amorphous InGaZnO₄ cooled from the melt at 3 K/ps, In atom (bonded to 6 O at 2.07 to 2.30 Å), quenched structure 7, no defects
functional: r2SCAN
remark: such values missed their lab check, which had only other elements; a learned potential made the glass
¹¹⁵In quadrupolar coupling constant C_Q: -152 MHz
asymmetry ηQ of the quadrupole coupling tensor: 0.46

acetone adsorbed on amorphous SiO2 with 4.1 Si-CH3 per nm², coverage 0.69 × 10¹⁴ cm⁻², molecular state
functional: HSE06-D3//r2SCAN+rVV10
remark: not checked against measurements; one small patch, and a learned potential made the glass; at best metastable, as a reacted form is lower in r2SCAN+rVV10
energy of adsorption, negative when adsorption is favorable: -0.55 eV

Si, carbon–nitrogen complex (C_Si–Nᵢ), charge -1, atom: Si with 1 N at 1.63 Å, 1 C at 1.96 Å and 2 Si at 2.41 Å, 1.6 Å from the defect
functional: HSE06 ΔSCF on r2SCAN geometries
remark: such values missed their lab check; one k-point can split like atoms by about 0.3 eV; the frozen core may make Si's shifts 10 to 20% too large
binding-energy shift of the Si 2p photoemission peak from its position in the defect-free material: -0.05 eV

the reaction CH3CH2CH3* → CH3CH2CH2* + H* on Ru(0001)
functional: RPBE//rev-vdW-DF2
transition-state level on the energy profile, with the gas-phase reactant as zero: 1.25 eV

α-Al₂O₃ (R-3c, No. 167), substitutional selenium impurity at the oxygen site (Se_O), μ_tot(q = +1) = 1 μB, μ_tot(q = 0) = 0 μB
functional: r2SCAN
remark: one charge is never the lowest (negative U)
mass-weighted displacement ΔQ between charge states +1 and 0: 1.29 amu^½ Å
maximum ionic displacement between the +1 and 0 charge states: 0.13 Å

bare molybdenum(110), reaction Ru(EtCp)2 → Ru(EtCp)* + EtCp* (Ru(EtCp)2 = bis(ethylcyclopentadienyl)ruthenium) at a full inhibitor layer of butanethiol (bound by BuSH → C4H9S* + ½ H2; 5.9 per nm²), less one molecule per cell,, A = 1.54 nm², P = 10 Pa
functional: transition-state theory on r2SCAN+rVV10
remark: not checked against measurements; from a constrained structure, not a true saddle; the inhibitors move aside, over an unknown barrier; the top may be a constrained point on the way into the layer; with estimated vibrations
log10 of the prefactor of the reaction from the adsorbed state in s⁻¹ at 250 °C: 12.9
base-10 logarithm of the unimolecular rate constant from the adsorbed state in s⁻¹ at 250 °C: -16.2

Σ11 (113)[1-10] symmetric tilt grain boundary in CsCl-type IrAl
functional: LAK + Landauer transport
remark: the same calculation in r2SCAN missed its lab check on pure metals' clean boundaries
specific resistance: 11.3 fΩ m²
average probability of electron reflection: 76.1 %
area-normalised Landauer conductance, G/A: 0.06754 ×10¹⁵ S/m²

layer of adsorbed CH on silicon-terminated TiSi₂ (111) with the C54 structure (Strukturbericht), cell cross-section 1.36 nm^2
functional: optB88-vdW//rev-vdW-DF2
remark: not checked against measurements
mean formation energy per adsorbate at 0.7 per nm², against CH₄(g) and H₂(g): 1.12 eV
mean formation energy per adsorbate at 2.2 per nm², against CH₄(g) and H₂(g): 1.05 eV
mean formation energy per adsorbate at 4.4 per nm², against CH₄(g) and H₂(g): 1.01 eV

monoclinic HfO₂ (P2₁/c, No. 14), substitutional titanium impurity at the hafnium site (Ti_Hf), μ_tot(q = +1) = 1 μB, μ_tot(q = 0) = 0 μB
functional: DD-r2SCAN
remark: the host also self-traps holes; such values missed their lab check
vertical absorption energy for exciting a valence band electron to the defect at charge +1: 2.21 eV